compound; system; theory; remark; quadrupole coupling C_Q of ⁷¹Ga [MHz]
amorphous Ga2O3; "Ga atom (bonded to 4 O; 3.78 Å from the defect) at interstitial H (charge -1; as a hydroxyl; nearest metals Ga at 2.4 Å, Ga at 2.7 Å, Ga at 2.8 Å, Ga at 2.9 Å and Ga at 3.1 Å)"; HSE06 on r2SCAN geometries; "such values missed their lab check; a learned potential made the glass; metals trap two of the electrons, and in HSE06 such forms are almost never as stable as charge +1"; -12.6
InGaZnO4 quenched into the amorphous state at 3 K ps⁻¹; "Ga atom (bonded to 4 O; 3.04 Å from the defect) at interstitial H (charge +1; as a hydroxyl; nearest metals Ga at 2.3 Å, Ga at 2.4 Å, In at 2.6 Å, Ga at 3.0 Å and Ga at 3.0 Å)"; LAK on r2SCAN geometries; "such values missed their lab check; a learned potential made the glass"; -15.8